Simulation summary

At the r²SCAN+rVV10 on rev-vdW-DF2 geometries level, an ordered monolayer of the phosphonic acid C6H6F9O3P (R-PO(OH)2 → RPO3H* + ½ H2, R = 1H,1H,2H,2H-perfluorohexyl) on clean Ta(110) (molecular coverage 3.26 nm⁻², 1 per periodic cell) (remark: this kind of calculation missed its lab check; such changes were mostly too negative) shows a coating-induced work function change of -2.43 eV.

According to BEEF-vdW on rev-vdW-DF2 geometries, an ordered monolayer of the phosphonic acid C8H19O3P (R-PO(OH)2 → RPO3H* + ½ H2, R = octyl) on clean Rh(111) (molecular coverage 3.22 nm⁻², 1 per periodic cell) (remark: this kind of calculation missed its lab check; such changes were mostly too negative) has a coating-induced work function change of -1.25 eV.

At the rev-vdW-DF2 level, an ordered monolayer of the carboxylic acid C13H23F3O2 (R-COOH → RCOO* + H*, R = 12,12,12-trifluorododecyl, H* on a surface anion) on adsorbate-free rutile-type TiO2(110) (molecular coverage 2.61 nm⁻², 1 per periodic cell) (remark: this kind of calculation missed its lab check; sensitive to the slab's thickness; such changes were mostly too negative) shows a surface-dipole contribution to the work function change on coating (vacuum-level step, no band bending) of -0.35 eV.

At the BEEF-vdW on rev-vdW-DF2 geometries level, an ordered monolayer of the silanetriol C12H25F3O3Si (O-H* + R-Si(OH)3 → O-Si(OH)2R* + H2O, R = 12,12,12-trifluorododecyl) on β-Si3N4(0001) with surface densities of 6.0 nm⁻² for OH and 6.0 nm⁻² for NH (molecular coverage 4 nm⁻², 2 per periodic cell) (remark: this kind of calculation missed its lab check; such changes were mostly too negative; the silanes aren't cross-linked) shows a surface-dipole contribution to the work function change on coating (vacuum-level step, no band bending) of 0.70 eV.

At the optB88-vdW on rev-vdW-DF2 geometries level, an ordered monolayer of the carboxylic acid C9H18O2 (R-COOH → RCOO* + ½ H2, R = octyl) on clean Ru(10-10) (molecular coverage 4.36 nm⁻², 1 per periodic cell) (remark: this kind of calculation missed its lab check; such changes were mostly too negative; noisy by about 0.05 eV) shows a coating-induced work function change of -1.37 eV.

At the optB88-vdW on rev-vdW-DF2 geometries level, an ordered monolayer of the amine C18H39N (R-NH2 → RNH2*, R = octadecyl) on clean RuO2(110) (molecular coverage 5.1 nm⁻², 2 per periodic cell) (remark: this kind of calculation missed its lab check; r2SCAN+rVV10's magnetism here may be an artefact; such changes were mostly too negative; noisy by about 0.05 eV; without spin, though the layer may be magnetic) shows a coating-induced work function change of -2.30 eV.

At the rev-vdW-DF2 level, an ordered monolayer of the amine C18H39N (R-NH2 → RNH2*, R = octadecyl) on clean RuAl(110) (molecular coverage 3.19 nm⁻², 2 per periodic cell) (remark: this kind of calculation missed its lab check; r2SCAN+rVV10's magnetism here may be an artefact; such changes were mostly too negative) shows a coating-induced work function change of -2.32 eV.

At the rev-vdW-DF2 level, an ordered monolayer of the alcohol C18H38O (R-OH → RO* + H*, R = octadecyl, H* on a surface anion) on unmodified ZrO2(001) in the monoclinic phase (molecular coverage 2.48 nm⁻², 2 per periodic cell) (remark: this kind of calculation missed its lab check; such changes were mostly too negative; the surface may rebuild to a lower form) shows a surface-dipole contribution to the work function change on coating (vacuum-level step, no band bending) of -1.13 eV.

According to BEEF-vdW on rev-vdW-DF2 geometries, an ordered monolayer of the sulfonic acid C10H5F17O3S (R-SO3H → RSO3* + H*, R = 1H,1H,2H,2H-perfluorodecyl, H* on a surface anion) on unmodified HfO2(001) in the monoclinic phase (molecular coverage 2.53 nm⁻², 2 per periodic cell) (remark: this kind of calculation missed its lab check; such changes were mostly too negative; the surface may rebuild to a lower form; includes a rearrangement of the surface) has a surface-dipole contribution to the work function change on coating (vacuum-level step, no band bending) of -0.45 eV.

At the r²SCAN+rVV10 on rev-vdW-DF2 geometries level, an ordered monolayer of the aminosilane C22H49NSi (O-H* + R-SiMe2(NMe2) → O-SiMe2R* + HNMe2, R = octadecyl) on hydroxylated α-Al2O3(1-102) with 4.1 terminal and 4.1 bridging OH per nm² (molecular coverage 2.74 nm⁻², 2 per periodic cell) (remark: this kind of calculation missed its lab check; such changes were mostly too negative) shows a surface-dipole contribution to the work function change on coating (vacuum-level step, no band bending) of 0.16 eV.

At the rev-vdW-DF2 level, an ordered monolayer of the carboxylic acid C19H38O2 (R-COOH → RCOO* + ½ H2, R = octadecyl) on clean Al(111) (molecular coverage 3.63 nm⁻², 1 per periodic cell) (remark: this kind of calculation missed its lab check; such changes were mostly too negative; a thicker slab binds a little more weakly) shows a coating-induced work function change of -1.68 eV.

According to BEEF-vdW on rev-vdW-DF2 geometries, an ordered monolayer of the carboxylic acid C11H5F17O2 (R-COOH → RCOO* + ½ H2, R = 1H,1H,2H,2H-perfluorodecyl) on clean Cu(110) (molecular coverage 2.79 nm⁻², 1 per periodic cell) (remark: this kind of calculation missed its lab check; such changes were mostly too negative; a thicker slab binds a little more weakly) has a coating-induced work function change of 0.99 eV.

At the optB88-vdW on rev-vdW-DF2 geometries level, an ordered monolayer of the amine C8H19N (R-NH2 → RNH2*, R = octyl) on bare ZnO(10-10) in the wurtzite structure (molecular coverage 3.98 nm⁻², 2 per periodic cell) (remark: this kind of calculation missed its lab check; such changes were mostly too negative) shows a surface-dipole contribution to the work function change on coating (vacuum-level step, no band bending) of -2.48 eV.